## gas-phase dissociative electron attachment e⁻ + CH2OMe → HCHO + CH3⁻, parent molecule: methoxymethyl radical
PBE0-D3(BJ)//ωB97X-D3(BJ) results
remark: not checked against measurements
0 K thermochemical threshold energy: 0.58 eV